GFN1-xTB (tight binding) predicts that Al2 In1 P3 in I$\bar{4}$m2, tetragonal has a V/N of 23.1 Å3/atom.

PBEsol gives C15 NbCr$_2$ (+1% (111) biaxial strain) a DOS near E$_F$ (about ±0.2 eV) of 1.080 states/eV per atom, a strain energy of 2.683 meV atom⁻¹ and an avg. in-plane stress (+ = tension) of 3.208 GPa.

rev-vdW-DF2 predicts that 2H-tungsten ditelluride has a bulk modulus B$_0$ of 37 GPa.

PBEsol gives Ni4In3Si3 in Pm a V/N of 14.9 Å3/atom.